Calculated properties

- MgYAu₂Zn₂ [P3̄m1]: revTPSS volume per atom 18.4 Å^3/atom
- Y₂Ni₂GeSi [P6̄m2]: LDA ΔHf -0.78 eV per atom
- ScGaN₂ [P2/m]: r²SCAN lowest Γ-point phonon frequency excluding acoustic modes (imaginary reported as negative) 64.46 cm-1, average high-frequency dielectric constant 8.311, static refractive index n(0) averaged over directions 2.883
- CdHgSe₂ [Cm]: r²SCAN Hg–neighbour distance averaged over the 4 closest atoms 2.677 angstrom
- KLaTi₂O₆ [C2/m]: r2SCAN+D3(BJ)-ATM static εr 17.6
- ZnLaYAl [F4̄3m]: HSE near-Fermi-level density of states (DOS, window half-width ≈ 0.2 eV) 0.515 states/eV per atom, avg. Fermi velocity vF 4.390 10⁵ m/s, Voigt–Reuss–Hill shear modulus 38.90 GPa, VRH-averaged elastic modulus E 94.89 GPa, elastic stiffness c11 87.42 GPa, elastic stiffness c12 40.88 GPa
- HfTa₂W₃ [P3̄m1]: PET-OMat-S (machine-learned potential) K0 210 GPa
- CaAg₄P₂ [Cmmm]: GGA-PBEsol Debye temperature ΘD from the average sound velocity 272.2 K
- V₂GeSi₃ [Amm2], constrained to the W₂GeSi₃ lattice: MS-PBEl theoretical energy gap 0.00 eV
- Ba₄H₄IBr₃ [I4mm]: GGA-PBEsol CBM effective mass 0.50 m₀
- YBiO₄ [C2/c]: GGA-PBEsol Voigt–Reuss–Hill shear modulus 58.93 GPa, VRH-averaged elastic modulus E 154.5 GPa, ν_VRH 0.311, isotropic aggregate VP 5.290 km/s, S-wave velocity of the polycrystalline material 2.771 km/s
- HfTaZn2 [P4/mmm]: SCAN near-Fermi-level density of states (DOS, window half-width ≈ 0.2 eV) 0.561 states/eV per atom, avg. Fermi velocity vF 4.689 10⁵ m/s